crystal & space group & case & method & remark & result \\
\hline
monoclinic ScHf2Zn9 & C2/m & - & PBEsol & - & bulk modulus 111 GPa \\
TaMo3Rh2Co2 & Fmm2 & - & LDA & doubtful: it includes the strain energy of another functional's geometry & ΔH_mix relative to Mo2RhCo (Pmmm) and Ta2RhCo (Pmmm) -8.127 meV atom⁻¹ \\
rhombohedral GeBi2Te4 & R-3m & Hg_Bi defect, site fraction 1/8 & HSE06 & doubtful: it includes the strain energy of another functional's geometry & ΔE_sub 0.9 eV \\
orthorhombic ZnVO3 & Cmcm & Cl_O defect (4-fold site), site fraction 1/18 & HSE06 & doubtful: it includes the strain energy of another functional's geometry & ΔE_sub 4.0 eV \\
tetragonal SrScAs & P4/nmm & - & r2SCAN & - & electronic DOS in a window of about ±0.4 eV centered on the Fermi energy 0.798 states/eV per atom \\
monoclinic Na4GaI5 (100) & C2/m & t_film = 6.6 Å & HISS & - & theoretical band gap 3.5 eV \\
orthorhombic Co5NiCu2 & Pmm2 & Co_Cu× defect (next to 10 Co and 2 Cu), cell size N_atoms = 32 & r2SCAN & - & mean outward NN displacement Δr around the defect -0.011 Å; maximum host-atom displacement Δr_max 0.032 Å \\
hexagonal SnCo3Ge2 & P6/mmm & V_Sn× defect, 36 atoms per supercell, pure elements as reference & PBEsol & - & E_form 3.5 eV \\
A15 Nb3Ir & - & Cd_Nb defect, site fraction 1/24 & r2SCAN & - & unit-cell edge length a 5.151 Å; avg. dopant–NN distance (14 neighbors) 3.009 Å; volume change per atom 0.065 % \\
monoclinic Pb3Sn2S3Se2 & Cm & As_Se defect (next to 6 Pb), site fraction 1/6 & WC & doubtful: it includes the strain energy of another functional's geometry & ΔE_sub 1.9 eV \\
GaAl2C & P63/mmc & - & LDA & - & electronic DOS in a window of about ±0.2 eV centered on the Fermi energy 0.193 states/eV per atom \\
tetragonal Cs2PtH4 (100) & P4_2/mnm & t_film = 15.2 Å & LDA & - & theoretical E_g^dir 2.903 eV \\
monoclinic ScInAl2N4 (010) & C2/m & t_film = 7.6 Å & r2SCAN+rVV10 & - & ionization potential (IP) 4.3 eV \\
trigonal Hf3Zr2TaN6 & P3m1 & O_N defect (site 5 of 6), site fraction 1/24 & r2SCAN+rVV10 & - & electronic DOS in a window of about ±0.4 eV centered on the Fermi energy 0.273 states/eV per atom \\
orthorhombic Ti2VSi3 (010) & Amm2 & t_film = 5.6 Å & TASK & - & electronic DOS in a window of about ±0.2 eV centered on the Fermi energy 0.577 states/eV per atom \\
hexagonal LaFI2 & P6_3/mmc & two-dimensional structure, number of layers: 4 & TASK & - & ionization potential (IP) 7.0 eV \\